Within PBEsol, MoCu3 (#59) is found to have a density ρ of 9.591 g cm⁻³, an average nearest-neighbor distance of 2.516 Å, an a of 4.182 Å, a cell parameter along the b axis of 5.398 Å, a lattice parameter c of 4.396 Å and a mean distance between the copper site and the 12 closest atoms of 2.598 Å.
BaCu2GeS3Se (#1) (under biaxial strain of +1% in the (100) plane) was studied in HSE06, where its calculated bandgap energy equals 1.96 eV.
Rh4IrPtCu6 (#8) was studied in LDA (remark: doubtful: it includes the strain energy of another functional's geometry), where its ΔEf equals 0.12 eV/atom.
Within r²SCAN+rVV10, PdAl2 (#225) (remark: doubtful) is found to have a DOS near EF (about ±0.4 eV) of 0.315 states/eV per atom.
Within PBEsol, WC-type NbN (under +3.6% shear between [11-20] and [0001]) is found to have a DOS near EF (about ±0.2 eV) of 0.130 states/eV per atom, an energy difference ΔE with respect to the unstrained lattice of 10.07 meV per atom and a τ of 8.383 GPa.
Ge2InSbSe5 (#160) (same cell size and shape as Ge2BiSbSe5) was studied in rVV10, where its DOS near EF (about ±0.2 eV) equals 0.144 states/eV per atom.
CuRh2Zn (#119) was studied in PBEsol, where its elastic Debye temperature θD equals 351.2 K.
Within LDA, CuHgAl4 (#123) is found to have a V/N of 17.3 Å3/atom.